RuOsTe4 (P21212)
functional: r2SCAN+rVV10
magnetic moment: 0.00 μB per atom

triclinic CuZr2O5 (P-1)
functional: r2SCAN+U+rVV10
V/N: 11.5 Å3/atom

cubic Hf4Pd7Zn4 (P-43m)
functional: r²SCAN
calculated E_gap: 0.00 eV

tetragonal ZnBeS2 (P41212)
functional: r²SCAN
ρ: 3.27 g/cm³
E_hull (compound itself excluded from the hull): 68 meV per atom
cohesive energy: 3.83 eV per atom

Pd6Ge2Bi (Pnma)
functional: r2SCAN+rVV10
ΔH_f: -0.40 eV per atom

trigonal VSbI2 (P-3m1)
functional: r2SCAN+rVV10
maximum magnetic moment on an individual atom: 2.66 μB
magnetization: 0.00 T
energy by which FM order is favored over the best competing order: -7 meV per magnetic atom

PbV2O6 (C2/m)
functional: GGA-PBEsol
magnetic moment: 0.00 μB per atom

Sr5Rh6Ga6 (Im-3m)
functional: r²SCAN
K_0: 73 GPa

Pt3Ga2GeSi3 (Imm2), (051) surface
functional: r²SCAN
surface energy σ: 1.03 J m⁻²

trigonal SrCuZnGaS4 (P31), P substitutional on S (P_{S})
functional: the study of a defect (r2SCAN, against HSE06's band edges)
defect formation energy at mid-gap under the most favorable growth conditions: 1.14 eV

NiGa4N5 (P-4m2), (001) surface
functional: r²SCAN
workfunction: 5.00 eV

hexagonal V7N9 (P63/mcm), non-spin-polarized
functional: r²SCAN
ΔH_f: -0.99 eV per atom

Sc4Co2GaGe (P4/mmm)
functional: r²SCAN
ρ: 5.28 g/cm³
E_hull (compound itself excluded from the hull): 60 meV per atom
cohesive energy: 4.59 eV per atom
Fermi-level density of states: 0.34 per eV per atom

cubic NiTi4S8 (F-43m)
functional: r²SCAN
V/N: 18.4 Å3/atom

orthorhombic HgTa2O6 (Pbcn)
functional: r²SCAN
magnetic moment: 0.00 μB per atom

orthorhombic ScPdSi (Pnma), (1 0 0) surface plane
functional: r²SCAN
surface energy σ: 1.73 J m⁻²

MgZnSe2 (P-4m2)
functional: the study of doping limits (r2SCAN, against HSE06's band edges)
p-type doping limit above the VBM: -0.10 eV
depth of the n-type pinning level below the bottom of the conduction band: -0.13 eV
larger of the n-type and p-type doping limits: -0.10 eV

tetragonal Cs4Li3CuSe2S2 (P-4m2)
functional: rev-vdW-DF2
ΔH_f: -1.12 eV per atom

monoclinic MoTeO6 (P21/c)
functional: r2SCANh
calculated E_gap: 3.00 eV

cubic Cu3In5Sb2S6 (I-43m), (1 0 0) surface plane
functional: r²SCAN
surface energy σ: 0.66 J m⁻²

tetragonal Cs7O2Te (I4/mmm)
functional: r2SCAN+rVV10
V/N: 50.0 Å3/atom

tetragonal Sc10RuRhPd6CuHg (P4/nmm)
functional: r²SCAN
ρ: 7.24 g/cm³
E_hull (compound itself excluded from the hull): 17 meV per atom
cohesive energy: 4.84 eV per atom
Fermi-level density of states: 0.54 per eV per atom

CoTe (P4/nmm)
functional: r2SCAN+rVV10
V/N: 22.0 Å3/atom

RbTi2N3 (Cmc21)
functional: r2SCANh
V/N: 14.8 Å3/atom